{"formula": "Ti2SbS", "sg": "R3m", "case": "neutral vacant antimony site (VSb), 52-atom cell, from the pure elements", "xc": "DFT (LDA)", "remark": "doubtful: it includes the strain energy of another functional's geometry", "formation enthalpy [eV]": 2.42}
{"formula": "Fe2Ni9Zn", "sg": "P4/mmm", "case": "neutral vacant nickel site (VNi) (site 4 of 4), 48-atom cell, from the pure elements", "xc": "DFT-r2SCAN", "formation enthalpy [eV]": 1.74}
{"formula": "HfRhP", "sg": "P31m", "case": "neutral vacant phosphorus site (VP) (next to 3 Hf and 6 Rh), 27-atom cell, from the pure elements", "xc": "DFT-HSE06", "remark": "doubtful: it includes the strain energy of another functional's geometry", "formation enthalpy [eV]": 1.82}
{"formula": "HfZr3Ti4N4", "sg": "Pm", "case": "neutral zirconium interstitial (Zr_i), 24-atom cell, from the pure elements", "xc": "r2SCAN+rVV10", "formation enthalpy [eV]": 4.84}